Calculated properties

## Sr center in 4-nm-thick Ga19In17N36
HSE06 multiphonon and radiative capture coefficients in Shockley-Read-Hall statistics results
log10 of the Shockley–Read–Hall lifetime: -8.47 s